DFT results

U4Re7Si6 (Im-3m)
functional: r2SCAN meta-GGA
shear modulus: 120 GPa
Young's modulus: 303 GPa
Poisson ratio: 0.26
density: 14.5 g/cm³
hydrostatic bulk modulus: 213 GPa
universal anisotropy index: 0.00

rhombohedral SrMg2Ni9 (R-3m, #166)
functional: r2SCAN meta-GGA
shear modulus: 62.9 GPa
Young's modulus: 163 GPa
Poisson ratio: 0.29
density: 6.85 g/cm³
hydrostatic bulk modulus: 130 GPa
universal anisotropy index: 0.22

tetragonal Y2ZrPt2 (P4/mbm, #127)
functional: r2SCAN meta-GGA
shear modulus: 31.9 GPa
Young's modulus: 87.4 GPa
Poisson ratio: 0.37
density: 9.66 g/cm³
hydrostatic bulk modulus: 110 GPa
universal anisotropy index: 0.22

tetragonal Cu9Zn2Ge (P4/mmm, #123)
functional: r2SCAN meta-GGA
shear modulus: 50.5 GPa
Young's modulus: 136 GPa
Poisson ratio: 0.35
density: 8.90 g/cm³
hydrostatic bulk modulus: 148 GPa
universal anisotropy index: 2.0